Computed values

Ti4Sb4Te3Se (C2) | DFT-r2SCAN | ΔH_f: -0.62 eV atom⁻¹
HfTi₄S₄Se₆ (P3m1), substitutional Sb impurity at the Ti site (Sb_{Ti}) (site 2 of 4), 25% Sb doping | rVV10 | electronic DOS in a window of about ±0.4 eV centered on the Fermi energy: 0.437 states/eV per atom
Cd₆S₄SeTe (P1), substitutional Ga impurity at the Cd site (Ga_{Cd}) (next to 3 S and 1 Se), on 1 of 24 sublattice sites | DFT-r2SCAN | lattice parameter a: 4.267 Å | cell length b: 7.370 Å | c-axis lattice parameter: 11.27 Å | change in cell volume per atom: -0.235 %
LaBiAl₂O₆ (lanthanum bismuth aluminum oxide) (R3), substitutional Sn impurity at the Bi site (Sn_{Bi}), on 1 of 4 sublattice sites | SevenNet-l3i5 (machine-learned potential) | substitution energy: 0.44 eV
IrInO₄ (iridium indium oxide) (P2/c), (001) surface plane, 5.3 Å thick | DFT-PBEsol | electronic DOS in a window of about ±0.2 eV centered on the Fermi energy: 0.697 states/eV per atom
Ba₂ZnAl intermetallic (R3m) | DFT-r2SCAN | lattice parameter a: 4.546 Å | c-axis lattice parameter: 27.58 Å | density ρ: 3.704 g/cm³ | mean nearest-neighbour distance: 3.079 Å | minimum distance between any two atoms: 2.625 Å
Na₂AgCl₃ (sodium silver chloride) (Immm), (100) surface plane, 7.9 Å thick | DFT-PBEsol | ionisation energy: 5.38 eV
MgHgS₂ (magnesium mercury sulfide), thin film exposing the (010) face, slab thickness of about 9 Å, indexed in the ordered cell, Hg atoms nearest the surface replaced with Zn | DFT-r2SCAN | EA: 3.88 eV